Computed values

Crystal; Space group; Functional; Theoretical energy band gap [eV]
CuZn2AlS4; I-4; HSE06 hybrid DFT; 3.05